Computed values

1. monoclinic HfO2 in P21/c, interstitial Cu, charge +1, no free-carrier scattering, averaged over directions: HSE06 (partly with r2SCAN force constants) + T-matrix and Boltzmann transport (remark: the same calculation in r2SCAN missed its lab check on dopants that give free carriers; the defect's scattering is probably a little low; the host's anharmonic force constants fit less well than usual; rough, as an atom is too loosely held to be harmonic) n$_{defect}$ for a 10% reduction in κ$_{L}$ at 300 K 6.2e+19 cm^-3